r²SCAN run on Sc₆GeSb₂Se₃ [#12] finished: imaginary dielectric function ε2 (interband only) at 0.5 eV = 6.4, imaginary dielectric function ε2 (interband only) at 0.75 eV = 3.8, imaginary dielectric function ε2 (interband only) at 1 eV = 6.2, imaginary dielectric function ε2 (interband only) at 1.25 eV = 7.8, imaginary dielectric function ε2 (interband only) at 1.5 eV = 9.8, imaginary dielectric function ε2 (interband only) at 2 eV = 11